Relaxed structures from a DFT study of B on C's site at the perfect 60° dislocation in C (Fd-3m)

They can include metastable forms and reference structures, such as a clean host or a free molecule. Learned potentials proposed many of the starting structures, and made any amorphous part.

The defect in the dipole's cell (BC575, charge +1), relaxed in r2SCAN:
576
Lattice="12.0139 -12.4428 -0.6618 14.2418 12.4428 0.4701 0 0 10.0687" pbc="T T T"
C 15.669 -0.229 -0.068
C 17.023 0.333 -0.083
C 12.979 -10.642 0.025
C 14.506 -10.136 0.042
C 10.177 -2.402 0.029
C 14.498 -2.338 0.019
C 11.556 -1.851 -0.01
C 15.926 -1.787 0.02
C 10.148 -10.103 0.057
C 10.252 -8.56 0.098
C 14.615 -8.583 0.075
C 11.711 -8.051 0.081
C 16.132 -8.09 0.107
C 11.746 -6.505 0.091
C 16.152 -6.506 0.113
C 8.886 -6.011 0.147
C 13.198 -5.985 0.081
C 8.872 -4.508 0.132
C 13.166 -4.429 0.065
C 17.626 -4.37 0.136
C 10.27 -3.95 0.08
C 14.608 -3.899 0.064
C 7.421 -2.121 0.141
C 7.451 -6.494 0.221
C 17.64 -5.977 0.153
C 19.127 -3.816 0.184
B 19.089 -2.147 0.159
C 7.204 -0.682 0.197
C 6.017 -4.045 0.326
C 20.833 -1.655 0.317
C 4.583 -4.474 0.395
C 6.04 -2.589 0.36
C 25.501 -0.261 0.43
C 21.194 -0.127 0.372
C 22.693 0.311 0.434
C 3.329 -1.867 0.521
C 22.933 1.859 0.543
C 3.569 -0.315 0.631
C 0.759 0.253 0.635
C 5.08 0.117 0.695
C 20.218 2.578 0.704
C 20.241 4.034 0.738
C 21.675 4.463 0.669
C 5.438 1.658 0.754
C 18.807 6.484 0.843
C 19.052 0.666 0.867
C 7.201 2.148 0.905
C 18.837 2.107 0.923
C 7.139 3.773 0.884
C 8.642 4.351 0.931
C 17.386 4.498 0.932
C 8.615 5.961 0.912
C 17.372 6.001 0.917
C 10.332 1.779 1.045
C 11.76 2.331 1.046
C 16.079 2.395 1.036
C 11.651 3.891 1.002
C 15.987 3.941 0.984
C 13.093 4.421 1
C 13.06 5.977 0.984
C 10.106 6.494 0.952
C 14.512 6.497 0.974
C 14.548 8.043 0.984
C 10.125 8.079 0.958
C 11.643 8.574 0.99
C 16.007 8.552 0.966
C 11.754 10.128 1.024
C 16.112 10.096 1.007
C 13.28 10.633 1.04
C 9.232 -0.341 1.146
C 10.586 0.221 1.132
C 14.7 1.843 1.075
C 13.515 -0.262 1.181
C 17.857 -0.115 1.218
C 14.908 0.282 1.165
C 10.814 -10.628 1.295
C 12.301 -10.118 1.294
C 12.413 -8.568 1.329
C 13.9 -8.058 1.334
C 13.931 -6.499 1.343
C 10.999 -4.452 1.34
C 15.375 -4.405 1.34
C 12.418 -3.918 1.314
C 12.312 -2.361 1.268
C 16.742 -2.275 1.329
C 9.446 -1.92 1.283
C 13.719 -1.825 1.253
C 9.561 -8.037 1.377
C 9.594 -6.516 1.391
C 18.394 -6.508 1.438
C 11.027 -5.994 1.356
C 15.408 -5.982 1.357
C 8.166 -4.051 1.417
C 16.846 -3.854 1.362
C 8.128 -2.584 1.36
C 18.195 -1.65 1.367
C 6.732 -6.005 1.52
C 6.736 -4.53 1.534
C 19.876 -4.336 1.47
C 21.408 -3.824 1.543
C 21.501 -2.244 1.575
C 23.088 -1.779 1.631
C 20.505 0.52 1.584
C 3.89 -3.942 1.69
C 3.959 -2.425 1.74
C 5.363 -2.012 1.702
C 23.331 -0.233 1.681
C 24.844 0.265 1.702
C 22.279 2.41 1.836
C 7.13 -0.623 1.898
C 5.661 -0.498 1.935
C 1.419 -0.274 1.886
C 2.94 0.225 1.91
C 20.852 1.994 1.871
C 22.361 3.93 1.89
C 3.175 1.767 1.961
C 4.769 2.238 2.009
C 4.851 3.813 2.041
C 6.381 4.308 2.11
C 19.525 4.51 2.052
C 19.526 5.988 2.065
C 8.036 1.68 2.227
C 18.164 2.49 2.237
C 9.419 3.849 2.22
C 18.11 4.003 2.179
C 10.886 4.4 2.242
C 15.255 4.445 2.242
C 10.851 5.973 2.225
C 15.23 5.986 2.225
C 7.868 6.489 2.151
C 12.327 6.492 2.239
C 16.661 6.511 2.19
C 16.694 8.028 2.204
C 12.359 8.05 2.248
C 8.34 0.149 2.303
C 12.535 1.817 2.331
C 16.826 1.9 2.309
C 9.518 2.281 2.261
C 13.942 2.354 2.315
C 13.838 3.911 2.267
C 13.847 8.56 2.253
C 13.96 10.11 2.289
C 15.45 10.62 2.289
C 11.346 -0.289 2.425
C 12.737 0.254 2.41
C 17.106 0.361 2.445
C 12.978 -10.641 2.542
C 14.497 -2.335 2.539
C 11.556 -1.852 2.512
C 15.927 -1.786 2.541
C 15.713 -0.227 2.462
C 10.145 -10.104 2.57
C 14.504 -10.134 2.559
C 10.25 -8.56 2.614
C 14.615 -8.582 2.592
C 11.71 -8.051 2.597
C 16.133 -8.087 2.624
C 11.746 -6.505 2.608
C 16.153 -6.503 2.63
C 13.198 -5.985 2.598
C 13.165 -4.428 2.581
C 17.617 -4.361 2.65
C 10.27 -3.952 2.603
C 14.608 -3.898 2.58
C 10.179 -2.404 2.551
C 7.384 -2.042 2.57
C 7.449 -6.5 2.741
C 8.886 -6.016 2.673
C 17.644 -5.973 2.67
C 8.873 -4.517 2.659
C 19.116 -3.783 2.692
C 19.048 -2.148 2.677
C 6.02 -4.026 2.837
C 20.792 -1.669 2.821
C 4.585 -4.464 2.909
C 6.038 -2.552 2.862
C 25.504 -0.261 2.948
C 21.08 -0.128 2.867
C 22.665 0.312 2.935
C 3.336 -1.868 3.045
C 22.923 1.859 3.054
C 3.594 -0.321 3.164
C 5.181 0.118 3.232
C 0.757 0.253 3.152
C 20.22 2.542 3.236
C 21.673 4.455 3.189
C 5.471 1.66 3.277
C 20.238 4.016 3.261
C 7.196 2.142 3.423
C 7.141 3.772 3.404
C 17.384 4.508 3.439
C 8.615 5.959 3.431
C 17.372 6.007 3.426
C 18.808 6.49 3.357
C 18.874 2.033 3.528
C 16.076 2.398 3.549
C 11.649 3.89 3.519
C 15.986 3.945 3.497
C 8.642 4.35 3.45
C 13.092 4.42 3.518
C 13.06 5.977 3.501
C 10.106 6.493 3.47
C 14.512 6.497 3.491
C 14.549 8.043 3.502
C 10.125 8.079 3.474
C 11.645 8.573 3.507
C 16.008 8.552 3.485
C 11.76 10.127 3.542
C 16.115 10.096 3.529
C 10.54 0.22 3.638
C 10.321 1.776 3.56
C 14.699 1.844 3.588
C 11.756 2.328 3.563
C 13.283 10.632 3.559
C 9.144 -0.361 3.654
C 13.516 -0.261 3.69
C 14.907 0.281 3.675
C 10.81 -10.628 3.811
C 12.299 -10.118 3.811
C 12.412 -8.568 3.846
C 12.419 -3.919 3.832
C 12.312 -2.362 3.785
C 16.736 -2.29 3.84
C 9.427 -1.906 3.792
C 13.717 -1.825 3.769
C 17.914 -0.157 3.797
C 13.899 -8.058 3.851
C 9.565 -8.037 3.895
C 9.597 -6.52 3.909
C 13.93 -6.5 3.86
C 11.028 -5.994 3.874
C 15.407 -5.982 3.875
C 11.001 -4.454 3.857
C 15.371 -4.409 3.858
C 8.148 -4.013 3.919
C 16.839 -3.859 3.88
C 8.092 -2.5 3.861
C 18.221 -1.691 3.876
C 18.393 -6.504 3.954
C 6.732 -5.998 4.034
C 6.732 -4.52 4.046
C 19.875 -4.318 3.988
C 21.407 -3.822 4.058
C 21.49 -2.246 4.09
C 23.086 -1.777 4.138
C 3.898 -3.939 4.208
C 5.407 -2.005 4.227
C 23.319 -0.233 4.19
C 24.841 0.266 4.214
C 20.597 0.488 4.164
C 19.128 0.613 4.199
C 3.98 -2.419 4.262
C 1.416 -0.273 4.398
C 2.931 0.225 4.419
C 20.895 2.002 4.397
C 22.3 2.416 4.358
C 22.368 3.933 4.409
C 5.757 -0.532 4.513
C 3.173 1.769 4.473
C 4.771 2.242 4.523
C 4.851 3.816 4.556
C 6.381 4.311 4.626
C 19.522 4.52 4.564
C 19.526 5.995 4.578
C 18.129 2.574 4.738
C 9.416 3.845 4.737
C 18.091 4.041 4.681
C 10.851 5.973 4.742
C 15.231 5.986 4.742
C 7.865 6.495 4.662
C 16.664 6.507 4.708
C 16.698 8.028 4.722
C 8.035 1.657 4.756
C 12.536 1.817 4.846
C 16.809 1.911 4.815
C 9.517 2.272 4.779
C 13.943 2.354 4.831
C 13.839 3.911 4.785
C 10.885 4.398 4.759
C 15.257 4.445 4.759
C 12.327 6.491 4.757
C 12.359 8.05 4.766
C 13.846 8.56 4.771
C 13.96 10.11 4.806
C 15.447 10.62 4.805
C 11.346 -0.29 4.934
C 8.392 0.106 4.891
C 12.739 0.255 4.918
C 11.554 -1.851 5.024
C 15.669 -0.23 4.967
C 17.023 0.333 4.953
C 12.979 -10.641 5.059
C 10.147 -10.104 5.092
C 14.506 -10.136 5.076
C 10.251 -8.561 5.133
C 14.615 -8.582 5.11
C 11.71 -8.051 5.115
C 16.134 -8.088 5.142
C 11.746 -6.505 5.125
C 16.152 -6.503 5.148
C 13.198 -5.986 5.116
C 13.164 -4.43 5.099
C 10.269 -3.95 5.115
C 14.606 -3.9 5.098
C 10.176 -2.402 5.063
C 14.495 -2.34 5.054
C 15.923 -1.789 5.055
C 8.886 -6.01 5.181
C 17.644 -5.973 5.187
C 8.871 -4.508 5.166
C 17.616 -4.362 5.169
C 19.119 -3.782 5.215
C 19.053 -2.158 5.192
C 7.421 -2.121 5.175
C 7.204 -0.682 5.231
C 7.451 -6.494 5.255
C 20.822 -1.668 5.345
C 4.583 -4.473 5.429
C 6.017 -4.045 5.36
C 6.04 -2.589 5.394
C 21.178 -0.127 5.405
C 25.501 -0.261 5.464
C 22.689 0.305 5.468
C 3.329 -1.867 5.556
C 22.93 1.858 5.578
C 3.57 -0.315 5.665
C 5.08 0.117 5.729
C 0.759 0.253 5.669
C 20.218 2.579 5.738
C 21.675 4.464 5.703
C 5.438 1.659 5.788
C 20.241 4.035 5.773
C 19.053 0.671 5.902
C 7.201 2.148 5.939
C 7.139 3.773 5.918
C 8.613 5.964 5.946
C 18.807 6.484 5.877
C 18.837 2.111 5.958
C 11.651 3.891 6.036
C 15.987 3.942 6.018
C 8.642 4.352 5.965
C 13.093 4.421 6.035
C 17.386 4.499 5.967
C 13.06 5.978 6.018
C 17.372 6.001 5.952
C 10.105 6.494 5.986
C 14.512 6.497 6.008
C 14.549 8.043 6.019
C 10.124 8.08 5.992
C 11.643 8.574 6.024
C 16.008 8.552 6.001
C 16.113 10.096 6.041
C 10.332 1.779 6.079
C 14.7 1.843 6.109
C 11.76 2.331 6.08
C 16.079 2.396 6.069
C 11.754 10.128 6.058
C 13.281 10.633 6.075
C 9.232 -0.341 6.18
C 13.515 -0.262 6.215
C 17.862 -0.114 6.24
C 10.586 0.221 6.166
C 14.908 0.282 6.199
C 10.813 -10.628 6.329
C 12.3 -10.118 6.328
C 12.417 -3.919 6.349
C 12.311 -2.361 6.302
C 9.446 -1.92 6.318
C 13.717 -1.825 6.287
C 12.413 -8.568 6.363
C 13.9 -8.058 6.368
C 9.56 -8.037 6.411
C 9.593 -6.516 6.425
C 13.931 -6.499 6.377
C 11.026 -5.994 6.391
C 15.407 -5.981 6.392
C 10.999 -4.453 6.374
C 15.372 -4.406 6.375
C 16.841 -3.855 6.397
C 8.128 -2.584 6.394
C 16.738 -2.282 6.354
C 18.222 -1.668 6.371
C 18.393 -6.505 6.472
C 19.875 -4.319 6.51
C 8.166 -4.051 6.451
C 6.732 -6.005 6.555
C 6.736 -4.53 6.568
C 21.407 -3.824 6.579
C 21.489 -2.25 6.613
C 20.502 0.522 6.621
C 3.89 -3.942 6.724
C 5.363 -2.012 6.736
C 23.088 -1.778 6.661
C 23.329 -0.234 6.715
C 24.844 0.265 6.736
C 3.959 -2.425 6.775
C 7.13 -0.623 6.933
C 1.419 -0.274 6.92
C 2.941 0.225 6.944
C 20.851 1.995 6.906
C 22.279 2.409 6.871
C 22.36 3.93 6.925
C 5.661 -0.498 6.969
C 3.175 1.768 6.996
C 4.77 2.238 7.044
C 4.851 3.814 7.075
C 6.381 4.309 7.143
C 19.525 4.511 7.087
C 19.526 5.989 7.099
C 18.11 4.004 7.213
C 7.865 6.494 7.18
C 16.661 6.511 7.224
C 16.694 8.028 7.238
C 8.34 0.149 7.337
C 8.036 1.68 7.261
C 16.827 1.899 7.338
C 9.518 2.28 7.294
C 13.942 2.354 7.349
C 18.165 2.491 7.272
C 9.419 3.848 7.253
C 13.838 3.911 7.302
C 10.886 4.4 7.276
C 15.256 4.445 7.276
C 10.851 5.974 7.259
C 15.23 5.986 7.259
C 12.327 6.491 7.273
C 12.36 8.05 7.282
C 13.847 8.56 7.287
C 13.961 10.11 7.322
C 15.45 10.62 7.323
C 12.737 0.253 7.444
C 12.536 1.817 7.365
C 11.556 -1.852 7.546
C 11.346 -0.289 7.459
C 15.713 -0.227 7.493
C 17.108 0.36 7.476
C 12.978 -10.641 7.576
C 10.145 -10.104 7.604
C 14.504 -10.134 7.593
C 10.25 -8.56 7.648
C 14.615 -8.582 7.627
C 11.71 -8.051 7.631
C 11.746 -6.505 7.642
C 13.198 -5.985 7.633
C 13.165 -4.428 7.616
C 10.27 -3.952 7.637
C 14.608 -3.898 7.615
C 10.179 -2.404 7.585
C 14.497 -2.335 7.568
C 7.383 -2.042 7.605
C 15.929 -1.785 7.573
C 16.133 -8.087 7.659
C 16.153 -6.503 7.665
C 8.886 -6.016 7.707
C 17.644 -5.973 7.705
C 8.873 -4.517 7.694
C 17.617 -4.361 7.687
C 19.115 -3.782 7.733
C 19.045 -2.146 7.704
C 7.449 -6.5 7.775
C 4.585 -4.465 7.944
C 6.02 -4.026 7.872
C 6.038 -2.552 7.896
C 20.793 -1.669 7.859
C 21.079 -0.129 7.904
C 25.504 -0.261 7.981
C 22.666 0.312 7.97
C 3.336 -1.868 8.079
C 22.923 1.859 8.089
C 3.594 -0.321 8.198
C 0.757 0.253 8.186
C 21.673 4.455 8.223
C 5.181 0.118 8.266
C 5.471 1.66 8.311
C 20.22 2.542 8.271
C 20.238 4.015 8.295
C 7.141 3.772 8.438
C 18.808 6.49 8.392
C 7.196 2.142 8.457
C 15.987 3.944 8.53
C 8.642 4.35 8.481
C 17.385 4.507 8.474
C 8.615 5.958 8.463
C 13.06 5.977 8.535
C 17.372 6.007 8.46
C 10.106 6.493 8.503
C 14.512 6.497 8.526
C 14.549 8.043 8.537
C 10.125 8.079 8.511
C 11.645 8.573 8.541
C 16.008 8.552 8.519
C 10.321 1.776 8.594
C 14.7 1.844 8.622
C 18.874 2.031 8.562
C 11.756 2.327 8.597
C 16.078 2.396 8.582
C 11.649 3.889 8.553
C 13.092 4.42 8.552
C 11.76 10.127 8.574
C 16.115 10.096 8.563
C 13.283 10.632 8.591
C 9.144 -0.361 8.689
C 13.517 -0.261 8.724
C 10.54 0.219 8.672
C 14.908 0.281 8.708
C 10.81 -10.628 8.845
C 12.299 -10.118 8.845
C 12.314 -2.361 8.819
C 9.427 -1.906 8.826
C 13.72 -1.825 8.803
C 17.906 -0.156 8.816
C 12.412 -8.568 8.88
C 13.899 -8.058 8.886
C 9.565 -8.037 8.929
C 9.597 -6.52 8.943
C 13.931 -6.5 8.894
C 11.028 -5.994 8.908
C 15.407 -5.982 8.909
C 11.002 -4.453 8.891
C 15.374 -4.407 8.893
C 12.42 -3.919 8.866
C 16.843 -3.857 8.916
C 8.092 -2.5 8.895
C 16.738 -2.282 8.864
C 18.195 -1.668 8.88
C 18.394 -6.506 8.989
C 19.877 -4.335 9.028
C 8.148 -4.013 8.954
C 6.732 -5.999 9.068
C 6.732 -4.52 9.08
C 21.408 -3.823 9.095
C 21.501 -2.242 9.13
C 3.898 -3.94 9.243
C 23.087 -1.778 9.169
C 23.322 -0.233 9.224
C 24.841 0.266 9.247
C 20.599 0.486 9.201
C 19.126 0.608 9.234
C 3.98 -2.419 9.296
C 5.407 -2.005 9.262
C 1.416 -0.273 9.432
C 20.895 2.001 9.431
C 22.3 2.416 9.393
C 22.368 3.933 9.443
C 5.757 -0.532 9.547
C 2.931 0.225 9.453
C 3.173 1.768 9.507
C 4.77 2.242 9.557
C 4.851 3.815 9.59
C 19.522 4.519 9.599
C 19.526 5.994 9.612
C 18.091 4.04 9.716
C 6.381 4.311 9.66
C 7.869 6.489 9.691
C 16.664 6.507 9.742
C 8.035 1.657 9.79
C 16.809 1.909 9.85
C 9.517 2.272 9.813
C 18.13 2.572 9.773
C 9.417 3.845 9.771
C 13.839 3.91 9.819
C 10.885 4.398 9.793
C 15.258 4.444 9.793
C 10.851 5.972 9.776
C 15.231 5.985 9.777
C 12.327 6.491 9.791
C 12.359 8.05 9.8
C 16.698 8.028 9.756
C 13.846 8.56 9.805
C 13.959 10.11 9.84
C 15.446 10.62 9.839
C 8.393 0.106 9.926
C 12.536 1.817 9.881
C 13.944 2.353 9.865
C 11.346 -0.289 9.968
C 12.74 0.254 9.953
